Computed values

According to HSE06 on r2SCAN geometries (VASP), S on C's site at the double Shockley stacking fault (6,2) on (0001) in SiC (P63mc) (4H polytype, Zhdanov numbers counted towards the Si face, charge 0, relative to its hexagonal site in the bulk) (remark: not checked against measurements; the charge may not stay on the guest; a lower structure may be missing) has a site energy ΔE in a cubic stacking environment, 0.9 Å from the centre of the planar defect towards the cation-terminated face of -0.887 eV and a relative defect energy ΔE at a cubic (k) site 1.6 Å from the fault mid-plane towards the anion-polar face of -0.889 eV.